Computed values

* CuAuCl2 (space group #123), at the lattice parameters of AgCuCl2: DFT-PBE (remark: doubtful) N(E) within ~0.2 eV of E_F 0.198 states/eV per atom
* ordered In0.2Sc0.8N (space group #87): HSE03 computed band gap E_g 1.83 eV
* ordered In0.75Ga0.25Se0.75S0.25 (space group #156), (0001) biaxial strain, ε_∥ = -2.4%, ε_⊥ = 0: PET-OMat-S+D3(BJ) (machine-learned potential) strain energy 10.13 meV per atom, average in-plane stress (tensile positive) -2.620 GPa
* InCuPd (space group #156): SevenNet-l3i5 (machine-learned potential) cell volume per atom 16.3 Å3/atom
* ordered Hf0.5Ti0.5Se2 (space group #12), (001)-plane biaxial strain: -2.25%: PBE+D3(BJ) cell volume per atom 21.7 Å3/atom
* Pb2SnSeTe2 (space group #44): SevenNet-0 (machine-learned potential) lowest optical phonon frequency at Γ (imaginary shown as negative) 35.79 cm^-1
* ordered RbTa0.5Nb0.5O3 (space group #25), 20 GPa: DFT-r2SCAN conduction-band effective mass 0.40 m₀
* SrSbSe3 (space group #148): PET-OMAD-S+D3(BJ) (machine-learned potential) Voigt–Reuss–Hill shear modulus 6.67 GPa, E_Hill 18.39 GPa, elastic modulus C11 57.87 GPa, elastic modulus C12 33.39 GPa, elastic modulus C13 11.49 GPa, elastic modulus C33 27.50 GPa